Computed values

[rev-vdW-DF2//r²SCAN+rVV10] Ru(0001), with a quarter layer of O in hcp hollows (2×2), reaction Ti(NMe2)4 → Ti(NMe2)3* + NMe2* (dissociative adsorption), 1.01 nm² cell (remark: not checked against measurements): reaction energy for the lowest-energy site found, from separated reactants to product = -2.87 eV
[r²SCAN+rVV10//rev-vdW-DF2] elementary step Si2H6_ad → 2 SiH3_ad on Mo(110) with a Si precoverage of 10.7 × 10¹⁴ atoms/cm², simulation cell of 1.12 nm² in the surface plane (remark: not checked against measurements): reaction energy for separately adsorbed reactants and products = -1.53 eV
[rev-vdW-DF2] ALD surface step Al(CH3CH(CH2)CH3)F2* → AlF2* + CH3CH(CH2)CH3* on the Al/Ir-terminated IrAl(110) slab (remark: this method puts whole depositions too far uphill): reaction energy for separately adsorbed reactants and products = -0.18 eV
[optB88-vdW//rev-vdW-DF2] elementary step CH3N(CH)CH2CH2N(CH2)CH3* → CH3N(C)CH2CH2N(CH2)CH3* + H* at the Al/Co-terminated (110) surface of CoAl (remark: not checked against measurements): reaction energy for separately adsorbed reactants and products = -1.35 eV